First-principles data

ZnGeAsP [I212121]
functional: r²SCAN
bulk modulus K: 77 GPa

SeO2 [P42/mbc]
functional: r²SCAN
bulk modulus K: 25 GPa

HgIn2Se4 [I-4]
functional: r²SCAN+rVV10
bulk modulus K: 34 GPa

YPt2In [P63/mmc]
functional: r²SCAN+rVV10
bulk modulus K: 141 GPa